Computed values

We ran ωB97M-V//ωB97X-D3(BJ) on gaseous MgCl(NiPr2) (name: chloro(diisopropylamido)magnesium) and found that its Mg 3s character of the excess-electron orbital in the relaxed anion is 59 %, its Cl 3p character of the excess-electron orbital in the relaxed anion is 5 %, its added-electron orbital character not attributable to occupied free-atom shells (geometry-optimized anion) is 26 % and its r<sub>rms</sub> (added-electron orbital, anion at its optimized geometry) is 2.4 Å.